{"compound": "monoclinic Ga2O3", "system": "lithium incorporated on the gallium sublattice complexed with tin incorporated on the gallium sublattice, charge 0, spin 1/2, on the Ga site with 6 O at a mean 2.00 Å and the Ga site with 6 O at a mean 2.00 Å, about C1 symmetry, nucleus: O with 2 Ga at 1.80 Å and 1 Li at 1.97 Å, 2.91 Å from the atom with the most spin", "method": "HSE06", "local p-channel spin population (PAW-sphere projection) [electrons]": 0.030}
{"compound": "monoclinic HfO2", "system": "tin incorporated on the hafnium sublattice complexed with the lithium interstitial, charge 0, spin 1/2, about C1 symmetry, nucleus: O with 3 Hf at 2.15 to 2.23 Å and 1 Sn at 2.17 Å, 2.17 Å from the atom with the most spin", "method": "HSE06", "remark": "this charge is never the stable one", "local p-channel spin population (PAW-sphere projection) [electrons]": 0.049}
{"compound": "ZrSiO4", "space_group": "I4_1/amd", "system": "aluminum incorporated on the silicon sublattice complexed with the hydrogen interstitial, charge +1, spin 1/2, about C1 symmetry, nucleus: O with 1 Si at 1.63 Å and 2 Zr at 2.13 to 2.34 Å, 2.68 Å from the atom with the most spin", "method": "HSE06", "local p-channel spin population (PAW-sphere projection) [electrons]": 0.053}
{"compound": "θ-Al2O3", "space_group": "C2/m", "system": "Mg on Al's site, charge +1, spin 1, on the Al site with 6 O at a mean 1.93 Å, about Cs symmetry, nucleus: O with 2 Al at 1.73 Å and 1 Mg at 1.94 Å, 2.82 Å from the atom with the most spin", "method": "HSE06", "local p-channel spin population (PAW-sphere projection) [electrons]": 0.046}
{"compound": "monoclinic ZrO2", "space_group": "P2_1/c", "system": "tantalum incorporated on the zirconium sublattice complexed with yttrium incorporated on the zirconium sublattice, charge +1, spin 1/2, about C1 symmetry, nucleus: O with 3 Zr at 2.07 to 2.18 Å, 2.68 Å from the atom with the most spin", "method": "HSE06", "local p-channel spin population (PAW-sphere projection) [electrons]": 0.054}
{"compound": "wurtzite AlN", "space_group": "P6_3mc", "system": "boron incorporated on the aluminum sublattice complexed with magnesium incorporated on the aluminum sublattice, charge +1, spin 1, about Cs symmetry, nucleus: N with 3 Al at 1.91 Å and 1 Mg at 2.35 Å, 5.21 Å from the atom with the most spin", "method": "HSE06", "local p-channel spin population (PAW-sphere projection) [electrons]": 0.440}
{"compound": "alpha-GaN", "system": "manganese incorporated on the gallium sublattice complexed with the fluorine interstitial, charge -1, spin 2, about Cs symmetry, nucleus: N with 1 Mn at 1.95 Å and 3 Ga at 1.95 to 1.96 Å, 1.95 Å from the atom with the most spin", "method": "HSE06", "local p-channel spin population (PAW-sphere projection) [electrons]": -0.027}
{"compound": "HfSiO4", "space_group": "I41/amd", "system": "Al on Si's site next to N on O's site, charge +1, spin 1/2, about C1 symmetry, nucleus: N with 1 O at 1.43 Å, 1 Al at 1.94 Å and 1 Hf at 2.15 Å, part of the defect and with the most spin", "method": "HSE06", "remark": "this charge is never the stable one", "local p-channel spin population (PAW-sphere projection) [electrons]": 0.565}
{"compound": "HfZrO4", "space_group": "Pc", "system": "magnesium incorporated on the hafnium sublattice complexed with titanium incorporated on the hafnium sublattice, polar orthorhombic phase, Hf and Zr in alternate (001) planes, charge -1, spin 1/2, about C1 symmetry, nucleus: O with 1 Ti at 1.78 Å, 1 Zr at 2.22 Å and 1 Mg at 2.34 Å, 2.71 Å from the atom with the most spin", "method": "HSE06", "remark": "this charge is never the stable one", "local p-channel spin population (PAW-sphere projection) [electrons]": 0.021}
{"compound": "α-quartz SiO2", "system": "carbon incorporated on the oxygen sublattice complexed with zirconium incorporated on the silicon sublattice, charge +1, spin 1/2, about C1 symmetry, nucleus: O with 1 C at 1.35 Å and 1 Si at 1.65 Å, 1.35 Å from the atom with the most spin", "method": "HSE06", "remark": "a lower, rearranged state exists", "local p-channel spin population (PAW-sphere projection) [electrons]": 0.098}